Computed values

LiVS2 (C2/m) / r²SCAN+rVV10 with independent particles and HSE06's gap / spread in the absorption edge across light polarizations 0.30 eV / ε∞ (IPA) 8.70 / α(589 nm) 10.28 per μm
tetragonal zinc beryllium telluride (ZnBeTe₂) (#122), carriers: holes / a model fitted to full electron-phonon transport (PBEsol, on bands fitted to HSE06's, with spin-orbit coupling) / peak directionally averaged thermoelectric power factor for holes, predicted by a model fit to full matrix elements 17 μW/(cm K²)
trigonal B₄C₃Ti₄V (#164) / r2SCAN / formation energy per atom -0.95 eV per atom
monoclinic vanadium(V) oxide (#11) / r²SCAN+U / mass density 2.90 g/cc / energy above the convex hull of competing phases 38 meV per atom [lab value: V2O5 (orthorhombic, Pmmn): density 3.35 g/cm³]
tetragonal BMnSi (#107), temperature: 300, grain: 20 / r2SCAN / c-axis κ_lat at 300 K from first-principles Boltzmann transport (r²SCAN) 24.54 W m-1 K-1
trigonal AsCd₂I (#156) / r²SCAN+rVV10 with independent particles and HSE06's gap, at long wavelengths / static birefringence Δn (IPA) 0.306 / long-wavelength refractive index (IPA) 2.82
rhombohedral tantalum aluminum carbide (TaAlC₂) (#166) / PBEsol / volume per atom 10.3 Å³/atom
orthorhombic F₂MgO₂Sn (#51) / r2SCAN / energy above the convex hull of competing phases 37 meV per atom
K5Ni6O12 (P1) / r²SCAN+U (remark: the magnetic order is undecided) / net magnetic moment μ 0.04 μB/atom
monoclinic niobium iridium boride (NbIr₂B₂) (#9) / r2SCAN / mass density 14.36 g/cc / energy above the convex hull of competing phases 49 meV per atom / E_coh per atom 7.15 eV per atom / N(EF) 0.38 per eV per atom
monoclinic strontium cadmium tantalum nitride (SrCdTaN₃) (#9) / HSE06 / theoretical Eg^dir 3.26 eV / theoretical band-gap energy (incl. SOC) 2.95 eV / mass density 6.90 g/cc / energy above the convex hull of competing phases 92 meV per atom
YMgSi (P63/mmc), (11-20) surface / r2SCAN / work function 3.80 eV
LiCa3Mg5P5S (P3m1) / r²SCAN with independent particles and G0W0's gap / Abbe number 13.8 / spread in the absorption edge across light polarizations 0.01 eV / ε∞ (IPA) 5.90 / maximum theoretical power conversion efficiency (PCE) of a solar absorber layer 500 nm thick 0.9 % / α(589 nm) 0.00 per μm
orthorhombic AgCdCsSeTe (#62) / HSE06+D3 / volume per atom 28.9 Å³/atom
CrB-type YGe (Cmcm), (001) surface / r2SCAN / surface formation energy 1.11 J/m^2
tetragonal strontium vanadium tungsten oxide (Sr₃V₂WO₉) (#123) / r2SCAN / median-to-maximum ratio of the plasma frequencies along the three principal axes 0.62 / flat-surface absorptance averaged over the solar spectrum 60 % / T_vis (daylight, 10 nm thick film) 77 % / quasi-static Q_LSPR (−ε1/ε2) at 633 nm 0.00 / R at 633 nm 14 % / imaginary part of the interband dielectric function averaged over 800–2500 nm 7.3
monoclinic ordered In₀.₂₅Ga₀.₇₅N (#8) / r2SCAN / volume per atom 12.4 Å³/atom
tetragonal ordered LiGa₀.₅Al₀.₅Si (#115) / r2SCAN / net magnetic moment μ 0.00 μB/atom
rhombohedral K₂Na₂O₁₂Ta₃W (#160) / r2SCAN / formation energy per atom -2.74 eV per atom
trigonal magnesium vanadium oxide (Mg₂VO₃) (#164) / r²SCAN+U / formation energy per atom -2.74 eV per atom
Mg3TiNi2 (Fd-3m) / r2SCAN / volume per atom 16.1 Å³/atom
monoclinic cesium potassium palladium carbide (CsKPdC₂) (#12) / r2SCAN / formation energy per atom -0.05 eV per atom
orthorhombic GeO₆Pt₂ (#58) / r2SCAN / formation energy per atom -1.00 eV per atom
orthorhombic scandium selenide (Sc₃Se₄) (#65) / r²SCAN+rVV10 / plasma energy (minimum over polarisation directions) 3.21 eV / median-to-maximum ratio of the plasma frequencies along the three principal axes 0.98 / flat-surface absorptance averaged over the solar spectrum 68 % / T_vis (daylight, 10 nm thick film) 65 % / quasi-static Q_LSPR (−ε1/ε2) at 633 nm 0.00 / R at 633 nm 21 %